Calculated properties

tetragonal MnInTaO6 (#102) was studied in r2SCAN+U and HSE06, where its highest longitudinal piezoelectric constant e equals 0.40 C/m², its longitudinal d_max equals 1.5 pC/N, its maximum shear piezoelectric coefficient d equals 3.4 pC/N, its magnitude of the hydrostatic piezoelectric coefficient d_h equals 1.3 pC/N, its longitudinal g_max equals 8.2 mV m/N and its highest thickness coupling coefficient k_t² equals 0.3 %.
Within r2SCAN+rVV10 and r2SCAN, cubic BaSrAuSb (#216) is found to have a highest longitudinal piezoelectric constant e of 0.10 C/m², a longitudinal d_max of 3.1 pC/N, a maximum shear piezoelectric coefficient d of 5.4 pC/N, a magnitude of the hydrostatic piezoelectric coefficient d_h of 0.0 pC/N, a longitudinal g_max of 12.8 mV m/N and a highest thickness coupling coefficient k_t² of 0.1 %.
Within r2SCAN, cubic TiFeRuSi (#216) is found to have a highest longitudinal piezoelectric constant e of 0.02 C/m², a longitudinal d_max of 0.1 pC/N, a maximum shear piezoelectric coefficient d of 0.2 pC/N, a magnitude of the hydrostatic piezoelectric coefficient d_h of 0.0 pC/N, a longitudinal g_max of 0.2 mV m/N and a highest thickness coupling coefficient k_t² of 0.0 %.
hexagonal Na3Sr3GaP4 (#186) was studied in r2SCAN+rVV10 and r2SCAN, where its highest longitudinal piezoelectric constant e equals 0.40 C/m², its longitudinal d_max equals 6.3 pC/N, its maximum shear piezoelectric coefficient d equals 7.2 pC/N, its magnitude of the hydrostatic piezoelectric coefficient d_h equals 0.0 pC/N, its longitudinal g_max equals 45.0 mV m/N and its highest thickness coupling coefficient k_t² equals 1.4 %.
Within r2SCAN, hexagonal K2GeF6 (#186) is found to have a highest longitudinal piezoelectric constant e of 0.12 C/m², a longitudinal d_max of 1.9 pC/N, a maximum shear piezoelectric coefficient d of 2.3 pC/N, a magnitude of the hydrostatic piezoelectric coefficient d_h of 4.1 pC/N, a longitudinal g_max of 34.8 mV m/N and a highest thickness coupling coefficient k_t² of 0.6 %.
trigonal Tl3V5O14 (#157) was studied in r2SCAN, where its highest longitudinal piezoelectric constant e equals 0.84 C/m², its longitudinal d_max equals 21.6 pC/N, its maximum shear piezoelectric coefficient d equals 43.2 pC/N, its magnitude of the hydrostatic piezoelectric coefficient d_h equals 14.3 pC/N, its longitudinal g_max equals 165 mV m/N and its highest thickness coupling coefficient k_t² equals 6.2 %.
orthorhombic ordered Cd0.25Zn0.75O (#31) was studied in r2SCAN, where its highest longitudinal piezoelectric constant e equals 1.35 C/m², its longitudinal d_max equals 16.1 pC/N, its maximum shear piezoelectric coefficient d equals 22.4 pC/N, its magnitude of the hydrostatic piezoelectric coefficient d_h equals 0.3 pC/N, its longitudinal g_max equals 128 mV m/N and its highest thickness coupling coefficient k_t² equals 9.3 %.
rhombohedral MnTi2GeO6 (#146) was studied in r2SCAN+U and HSE06, where its highest longitudinal piezoelectric constant e equals 2.14 C/m², its longitudinal d_max equals 23.7 pC/N, its maximum shear piezoelectric coefficient d equals 46.9 pC/N, its magnitude of the hydrostatic piezoelectric coefficient d_h equals 2.5 pC/N, its longitudinal g_max equals 64.8 mV m/N and its highest thickness coupling coefficient k_t² equals 6.6 %.
Within r2SCAN+rVV10 and r2SCAN, hexagonal NaBaP (#189) is found to have a highest longitudinal piezoelectric constant e of 0.03 C/m², a longitudinal d_max of 0.8 pC/N, a maximum shear piezoelectric coefficient d of 1.6 pC/N, a magnitude of the hydrostatic piezoelectric coefficient d_h of 0.0 pC/N, a longitudinal g_max of 5.3 mV m/N and a highest thickness coupling coefficient k_t² of 0.0 %.
Within r2SCAN, cubic K2Sn2O3 is found to have a highest longitudinal piezoelectric constant e of 0.05 C/m², a longitudinal d_max of 1.1 pC/N, a maximum shear piezoelectric coefficient d of 2.0 pC/N, a magnitude of the hydrostatic piezoelectric coefficient d_h of 0.0 pC/N, a longitudinal g_max of 14.4 mV m/N and a highest thickness coupling coefficient k_t² of 0.1 %.
Within r2SCAN+rVV10 and r2SCAN, cubic Ba4GeP4 (#218) is found to have a highest longitudinal piezoelectric constant e of 0.10 C/m², a longitudinal d_max of 2.8 pC/N, a maximum shear piezoelectric coefficient d of 4.8 pC/N, a magnitude of the hydrostatic piezoelectric coefficient d_h of 0.0 pC/N, a longitudinal g_max of 17.0 mV m/N and a highest thickness coupling coefficient k_t² of 0.1 %.
orthorhombic K2ZnSi2O6 (#20) was studied in r2SCAN, where its highest longitudinal piezoelectric constant e equals 0.22 C/m², its longitudinal d_max equals 3.3 pC/N, its maximum shear piezoelectric coefficient d equals 6.5 pC/N, its magnitude of the hydrostatic piezoelectric coefficient d_h equals 0.0 pC/N, its longitudinal g_max equals 49.1 mV m/N and its highest thickness coupling coefficient k_t² equals 0.7 %.